First-principles data

Task: estimate the DFT (r2SCAN) result for Lu₂TiTa₂Si₄ [P4₁].
Answer: atomic volume 17.1 Å³/atom

Task: estimate the r2SCAN+rVV10 result for Ga₇Se₁₀ [R32].
Answer: atomic volume 25.1 Å³/atom

Q: What does DFT (r2SCAN) give for ordered Na₁.₈₇₅Li₀.₁₂₅RhF₆ [P3]?
A: The atomic volume is 12.9 Å³/atom.

Q: What does DFT (r2SCAN) give for Mn₂Os₃Si [Immm]?
A: The atomic volume is 13.1 Å³/atom.

Q: What does r2SCAN+rVV10 give for Cs₂Sr₃Si₄Te₄O₂₄ [R3̄]?
A: The atomic volume is 14.3 Å³/atom.

Q: What does hybrid DFT (HSE06) give for NaGdSi₂N₄ [Pca2₁]?
A: The atomic volume is 11.8 Å³/atom.

Task: estimate the rev-vdW-DF2 result for ArHgXe₃₄ [P6̄m2].
Answer: atomic volume 59.3 Å³/atom

Q: What does DFT (r2SCAN) give for AlRhF₆ [P2₁/c]?
A: The atomic volume is 11.1 Å³/atom.

Q: What does r2SCAN+rVV10 give for CsSbSe₃ [P2₁]?
A: The atomic volume is 35.2 Å³/atom.

Q: What does DFT-PBEsol give for SrLaAlGeO₆ [P4mm]?
A: The atomic volume is 10.9 Å³/atom.

Task: estimate the DFT (r2SCAN) result for Ba₄Sb₂O₉ [P6₃/m].
Answer: atomic volume 17.7 Å³/atom

Q: What does r2SCAN+U give for Na₄Mn₁₁O₂₄ [P1]?
A: The atomic volume is 11.1 Å³/atom.